## tetragonal aluminium arsenide (P42/mnm), -3.6% [110] uniaxial strain
M11 results
computed band gap E_g: 5.93 eV
measured: unstrained AlAs (zincblende, F-43m): band gap 2.15 eV (300 K, indirect)